{"formula": "CuCNS", "sg": "P63mc", "case": "Ni substituting for Cu, 1 in 8", "xc": "DFT-r2SCAN", "substitution energy [eV]": 0.52}
{"formula": "ScIr6Si4", "sg": "P-6m2", "case": "As substituting for Si (6-fold site), 1 in 12", "xc": "TM", "remark": "doubtful: it includes the strain energy of another functional's geometry", "substitution energy [eV]": 1.20}
{"formula": "monoclinic NaSbS2", "sg": "C2/c", "case": "(001) surface, 8.5 Å film", "xc": "DFT (LDA)", "remark": "doubtful: it includes the strain energy of another functional's geometry", "surface energy [J/m²]": 0.32}
{"formula": "Ca₂IrPtSn₄", "sg": "Amm2", "xc": "SevenNet-l3i5 (machine-learned potential)", "energy of formation [eV per atom]": -0.66}
{"formula": "Cu₃BiS₄", "sg": "I4̄2m", "case": "neutral H interstitial, 32 atoms/cell", "xc": "DFT-PBEsol", "density of states within about 0.4 eV of the Fermi level [states/eV per atom]": 0.534}
{"formula": "Ti₃AuH₃", "sg": "Pm3̄n", "xc": "v2-sregTM", "density of states within about 0.4 eV of the Fermi level [states/eV per atom]": 0.530}
{"formula": "Pb₂Sn₂SeTe₂S", "sg": "Pm", "xc": "sX-LDA", "remark": "doubtful: it includes the strain energy of another functional's geometry", "energy of mixing from Pb2Sn2SeTe3 and Pb2Sn2SeS3 in the R3m structure [meV/atom]": 16.02}
{"formula": "Fe₅Sb₂As₂", "sg": "Imm2", "xc": "DFT-PBEsol", "net moment [μB per atom]": 0.81}
{"formula": "Mg₃HfPd₄(110)", "sg": "P4/mmm", "case": "11.5 Å thin film", "xc": "DFT-PBEsol", "density of states within about 0.2 eV of the Fermi level [states/eV per atom]": 0.481}
{"formula": "Hf₃Zr₂Se₁₀", "sg": "C2/m", "xc": "HSE06+D3", "calculated smallest direct gap [eV]": 1.254}
{"formula": "CaMgIn", "sg": "P6̄2m", "xc": "DFT-r2SCAN", "lattice constant a [Å]": 8.041, "lattice constant c [Å]": 4.406, "density [g/cm³]": 3.618, "mean distance to the nearest neighbour [Å]": 3.096, "shortest distance between two atoms [Å]": 2.965}
{"formula": "thallium hexafluorogermanate (Tl₂GeF₆)", "sg": "Fm3̄m", "case": "(110) surface, 9.0 Å thin film", "xc": "DFT-HSE06", "ionization potential [eV]": 8.56}
{"formula": "Ba₂HgAsBi", "sg": "Cmc2₁", "xc": "HISS", "calculated band gap [eV]": 0.28}
{"formula": "TiCoNi₂Al₂", "sg": "Cmmm", "xc": "DFT-PBEsol", "volume [Å³ per atom]": 12.0}
{"formula": "Ti₂InN MAX phase", "xc": "DFT-r2SCAN", "volume [Å³ per atom]": 14.3}
{"formula": "BaSrNCl", "sg": "R3m", "case": "(11-20) surface, 3.9 Å film", "xc": "HSE12s", "calculated smallest direct gap [eV]": 1.716}
{"formula": "TaV₂Ru", "sg": "F4̄3m", "case": "neutral vanadium vacancy defect (next to 4 Ru and 4 V), 32 atoms/cell", "xc": "DFT-r2SCAN", "density of states within about 0.4 eV of the Fermi level [states/eV per atom]": 0.899}
{"formula": "Y₁₀Ga₃As₃", "sg": "P6̄2m", "case": "neutral Ga on the Y site (8-fold site), 32-atom supercell, referenced to the pure elements", "xc": "r2SCAN-L", "remark": "doubtful: it includes the strain energy of another functional's geometry", "defect formation energy [eV]": 0.81}
{"formula": "TiMoC", "sg": "R3m", "case": "Nb substituting for Mo (site 2 of 2), 1 in 8", "xc": "DFT-HSE06", "substitution energy [eV]": -0.36}
{"formula": "K2O6IBr", "sg": "R3m", "xc": "DFT-r2SCAN", "density [g/cm³]": 3.647, "mean distance to the nearest neighbour [Å]": 1.975, "lattice constant a [Å]": 6.106, "lattice constant c [Å]": 16.12, "mean distance from Br to its 3 nearest neighbours [Å]": 1.681, "mean distance from I to its 3 nearest neighbours [Å]": 1.808}
{"formula": "Ta₁₅W", "sg": "Pm3̄m", "case": "Nb atom occupying a Ta lattice site (site 1 of 4), 1-in-30 replacement", "xc": "DFT-r2SCAN", "density of states within about 0.4 eV of the Fermi level [states/eV per atom]": 1.203}
{"formula": "Rb₂N₃I", "sg": "P4/mbm", "case": "Br atom occupying an I lattice site, 1-in-8 replacement", "xc": "DFT-HSE06", "lattice constant a [Å]": 6.321, "lattice constant c [Å]": 8.147, "mean distance from the doped site to its 18 nearest neighbours [Å]": 4.054, "change in volume per atom [%]": -0.985}
{"formula": "CsMoO₃(110)", "sg": "P2₁/m", "case": "8.0 Å thin film", "xc": "r2SCAN+rVV10", "electron affinity [eV]": 2.18}
{"formula": "LaIrSn3", "sg": "I4mm", "case": "(100) surface, 7.1 Å film", "xc": "DFT-r2SCAN", "work function [eV]": 4.15}
{"formula": "Au8Al", "sg": "C2/m", "case": "neutral Au vacancy (site 1 of 3), 27-atom cell", "xc": "DFT-PBEsol", "mean outward shift of the defect site's first shell of neighbours [Å]": -0.059, "largest shift of a host atom [Å]": 0.173}
{"formula": "Ir₂CoAl", "case": "(11-20) film, ~8 Å thick", "xc": "BEEF-vdW", "net moment [μB per atom]": 0.35}
{"formula": "full-Heusler MnCo₂Si", "case": "Ga atom occupying a Si lattice site, 1-in-8 replacement", "xc": "DFT-HSE06", "remark": "doubtful: it includes the strain energy of another functional's geometry", "substitution energy [eV]": 1.35}
{"formula": "Ba₂CuO₂F₂", "sg": "I4/mmm", "xc": "DFT-r2SCAN", "density of states within about 0.4 eV of the Fermi level [states/eV per atom]": 0.113}
{"formula": "PdNiGe", "sg": "P4/nmm", "case": "Al substituting for Pd, 1 in 8", "xc": "DFT-r2SCAN", "substitution energy [eV]": 1.62}
{"formula": "TaTi₂O₆(112̄0)", "sg": "P3̄1m", "case": "7.4 Å thin film", "xc": "DFT-HSE06", "ionization potential [eV]": 4.59}
{"formula": "SrCu₂O₄", "sg": "I4₁/a", "case": "Pt atom occupying a Cu lattice site, 1-in-8 replacement", "xc": "TM", "calculated widest gap near the Fermi level [eV]": 0.382, "calculated gap between filled and empty levels [eV]": 0.382}
{"formula": "PtAg₃", "sg": "Pm3̄m", "case": "Re atom occupying an Ag lattice site, 1-in-24 replacement", "xc": "DFT-PBEsol", "substitution energy [eV]": 1.71}